At the DFT-PBEsol level, trigonal Zn₂CdSn₃O₆ in No. 156 shows a ρ_calc of 6.182 g/cm³ and a lattice parameter along the a axis of 3.320 Å.
At the DFT-r2SCAN level, orthorhombic Lu₃LaO₆ in No. 31 shows a ρ_calc of 9.742 g/cm³, an average distance from each atom to its closest neighbor of 2.261 Å, a lattice parameter along the a axis of 3.300 Å, a unit cell dimension b of 5.965 Å, a cell parameter along the c axis of 13.16 Å and a mean bond length at the La site for 6-fold coordination of 2.482 Å.
According to DFT-r2SCAN, tetragonal PbTaP in No. 129 has a ρ_calc of 11.44 g/cm³, an average distance from each atom to its closest neighbor of 2.606 Å, a lattice parameter along the a axis of 3.890 Å, a cell parameter along the c axis of 8.043 Å and a mean distance between the lead site and the 8 closest atoms of 2.919 Å.
At the DFT-HSE06 level, CdZn3S2Se2 in Pm shows a ρ_calc of 4.814 g/cm³, an average distance from each atom to its closest neighbor of 2.400 Å, a lattice parameter along the a axis of 6.558 Å, a unit cell dimension b of 4.003 Å, a cell parameter along the c axis of 6.972 Å and a β angle of the conventional unit cell of 90.05 °.
At the DFT-r2SCAN level, orthorhombic Al₂Hf in No. 65 shows a ρ_calc of 7.369 g/cm³, an average distance from each atom to its closest neighbor of 2.806 Å, a lattice parameter along the a axis of 4.025 Å, a unit cell dimension b of 12.59 Å, a cell parameter along the c axis of 4.135 Å and a mean distance between the hafnium site and the 12 closest atoms of 2.927 Å. In experiments on Al2Hf (P63/mmc), the density is 7.532 g/cm³ (X-ray).
According to DFT-r2SCAN, tetragonal Co₂ZrLa in No. 123 has a ρ_calc of 7.947 g/cm³, an average distance from each atom to its closest neighbor of 2.780 Å, a lattice parameter along the a axis of 3.215 Å, a cell parameter along the c axis of 7.036 Å and a mean distance between the lanthanum site and the 14 closest atoms of 3.194 Å.
At the DFT-r2SCAN level, orthorhombic Sn₂F₃Cl in No. 63 shows a ρ_calc of 4.334 g/cm³, an average distance from each atom to its closest neighbor of 2.329 Å, a lattice parameter along the a axis of 4.162 Å and a unit cell dimension b of 13.84 Å.
According to DFT-PBEsol, monoclinic Ce₃LiNa₂S₆ in No. 12 has a ρ_calc of 4.038 g/cm³, an average distance from each atom to its closest neighbor of 2.810 Å, a lattice parameter along the a axis of 7.029 Å, a unit cell dimension b of 12.17 Å, a cell parameter along the c axis of 6.816 Å and a β angle of the conventional unit cell of 110.1 °.